DFT results

Q: What does r2SCAN give for Y2SSe2 in Immm (+3% biaxial strain in the (100) plane, other dimensions held)?
A: The total energy per atom referenced to zero strain is 18.39 meV per atom and the ⟨σ$_{∥}$⟩ (tension positive) is 3.308 GPa.

Task: estimate the MS-PBEl result for the Mo-Nb-Ir compound Mo$_{2}$NbIr in P4$_{2}$/mmc.
Answer: computed VBM–CBM gap 0.00 eV